Simulation summary

Calculations on Cr2MoVN4 in P3m1 (P3m1 order with 9% unlike pairs) with PET-OMat-S (machine-learned potential) yield a total energy with respect to the P$\bar{6}$m2 configuration with 18% unlike-atom pairs of 13.00 meV atom⁻¹. With MS0, we obtain for CrV2WN4 in P3m1 (P3m1 order with 9% unlike pairs) (remark: doubtful: it includes the strain energy of another functional's geometry) a total energy with respect to the P$\bar{6}$m2 configuration with 18% unlike-atom pairs of 9.405 meV atom⁻¹.